Computed values

## Mo5B2As (I4/mcm)
DFT (r2SCAN) results
density of states within about 0.4 eV of the Fermi level: 0.656 states/eV per atom
shear modulus (Hill average): 115.1 GPa
Young's modulus (Hill average): 302.4 GPa
elastic constant C11: 448.1 GPa
elastic constant C12: 173.0 GPa
elastic constant C13: 220.2 GPa

## hexagonal Nb3Te4 (P63/m)
DFT-PBEsol results
density of states within about 0.4 eV of the Fermi level: 0.430 states/eV per atom

## monoclinic SnBa2Sb2 (C2/m)
hybrid DFT (HSE06) results
density of states within about 0.4 eV of the Fermi level: 0.304 states/eV per atom

## orthorhombic CoCuLuAsP (C2221)
DFT (r2SCAN) results
density of states within about 0.4 eV of the Fermi level: 0.344 states/eV per atom
energy of mixing from LuCuCoP2 and LuCuCoAs2 in the I-4m2 structure: 5.294 meV/atom

## tetragonal CrMo8 (I4/mmm)
DFT-PBEsol results
density of states within about 0.4 eV of the Fermi level: 0.698 states/eV per atom

## trigonal Al3ZnCa3Ge2 (P31m)
DFT (r2SCAN) results
density of states within about 0.4 eV of the Fermi level: 0.290 states/eV per atom

## Co6ZnCd2Si3 (Cmmm)
DFT (r2SCAN) results
density of states within about 0.4 eV of the Fermi level: 0.549 states/eV per atom
shear modulus (Hill average): 94.20 GPa
Young's modulus (Hill average): 241.2 GPa
energy of mixing from Co2ZnSi and Co2CdSi in the P4/mmm structure: 16.07 meV/atom
Poisson's ratio (Hill average): 0.281
longitudinal speed of sound in a polycrystal: 6.032 km/s

## tetragonal NiPd6Ti (P4/mmm), neutral missing Pd atom (site 2 of 2), 32-atom supercell
BEEF-vdW results
density of states within about 0.4 eV of the Fermi level: 1.175 states/eV per atom
spin polarisation near the Fermi level: -20.58 %
largest spin moment on one atom: 0.449 μB

## hexagonal Pt2B (P63/mmc), Li replacing Pt, 25% Li doping
DFT-PBEsol results
density of states within about 0.4 eV of the Fermi level: 0.420 states/eV per atom

## monoclinic Ta2Hf5C7 (C2/m), N replacing C (site 4 of 4), 1 of 21 replaced
DFT-PBEsol results
density of states within about 0.4 eV of the Fermi level: 0.231 states/eV per atom

## SrRh6As4 (P-6m2), Bi substituting for As (9-fold site), 1 in 12
DFT (r2SCAN) results
density of states within about 0.4 eV of the Fermi level: 0.470 states/eV per atom

## TaCo4Ag (F-43m), neutral O interstitial, 24-atom cell
optB86b-vdW results
density of states within about 0.4 eV of the Fermi level: 1.276 states/eV per atom
spin polarisation near the Fermi level: -37.95 %
net spin moment of the cell: 10.66 μB
largest spin moment on one atom: 0.925 μB